Calculated properties

## WF6 on an amorphous Al2O3 film surface with [OH] = 7.2 nm⁻², coverage 0.90 per nm², intact
RPA@PBEsol//r²SCAN+rVV10 results
remark: not checked against measurements; one small patch, and a learned potential made the glass; the surface is metastable, as it has a lower form; a bond of the surface opens
Ead (negative values indicate attraction to the surface): -1.09 eV

## Ti(OiPr)4 adsorbed on bare rutile SnO2(110), coverage 0.58 per nm², intact
ωB97M-V//r²SCAN+rVV10 results
remark: not checked against measurements; depends on the slab's thickness
Ead (negative values indicate attraction to the surface): -3.65 eV

## EtOH adsorbed on β-Si3N4(0001) with 6.0 OH and 6.0 NH per nm², coverage 0.67 per nm², intact
RPA@PBEsol//r²SCAN+rVV10 results
remark: not checked against measurements; the surface is metastable, as it has a lower form
Ead (negative values indicate attraction to the surface): -0.63 eV

## AlEt3 adsorbed on 4H-SiC(0001), with one H on each top Si atom, coverage 1.02 per nm², intact
rev-vdW-DF2//r²SCAN+rVV10 results
remark: not checked against measurements; counts from the monomer, though the vapour can be largely dimers
Ead (negative values indicate attraction to the surface): -0.58 eV